With r2SCAN+rVV10, we obtain for orthorhombic P1 Pd1 S1 in Pbcn, #60 a heat of formation of -0.51 eV atom⁻¹.